| Formula | System | Method | Remark | Energy penalty for substitutional occupancy by Cu relative to its most stable state there [eV] | Relative energy of the substitutional Cu–vacancy pair on Rh sites, referenced to the most stable Cu state there [eV] |
|---|---|---|---|---|---|
| Cu atom migration along the coincidence-matched Rh(111)/TiN(111) heterointerface with N-terminated TiN | domain-matched at 16:13 surface unit cells, 13.9° twist, TiN carrying strains of -0.4% and -0.4% | PBEsol | the same calculation in r2SCAN missed its lab check; an idealized interface | 0.00 | 0.74 |